Simulation summary

Q: What does PBEsol give for In$_2$Cu$_2$S$_3$Se [C2] (-1% equibiaxial strain in (001))?
A: The largest Cu–ligand distance in the first coordination shell is 2.425 angstrom and the lattice strain perpendicular to the (001) planes is 1.166 %.

Task: estimate the PBEsol result for Cu6AlGe [Pmm2].
Answer: largest Cu–ligand distance in the first coordination shell 2.623 angstrom

Q: What does r2SCAN give for AlCuNb$_2$ [Pmmm] (+2% equibiaxial strain in (001))?
A: The largest Cu–ligand distance in the first coordination shell is 2.891 angstrom and the lattice strain perpendicular to the (001) planes is -1.839 %.

Task: estimate the PBEsol result for In$_5$Cu$_3$ [Pm] (-1.5% equibiaxial strain in (001)).
Answer: largest Cu–ligand distance in the first coordination shell 3.279 angstrom and lattice strain perpendicular to the (001) planes 1.794 %

Task: estimate the PBEsol result for Cu$_3$Mn$_2$ [C2/m] (+2% equibiaxial strain in (001)).
Answer: largest Cu–ligand distance in the first coordination shell 2.707 angstrom and lattice strain perpendicular to the (001) planes -2.319 %

Q: What does PBE give for AlCo$_2$CuO$_4$ [C2/m] (under an applied pressure of 3 GPa)?
A: The largest Cu–ligand distance in the first coordination shell is 1.906 angstrom and the volume change is -1.691 %.

Task: estimate the PBE result for CuRh [Pmma] (-1.2% strain applied along the [010] axis).
Answer: largest Cu–ligand distance in the first coordination shell 2.691 angstrom

Q: What does PBE give for Cu2CdSnO4 [C2/m] (-1.5% biaxial strain in the (001) plane)?
A: The largest Cu–ligand distance in the first coordination shell is 1.858 angstrom and the lattice strain perpendicular to the (001) planes is 1.595 %.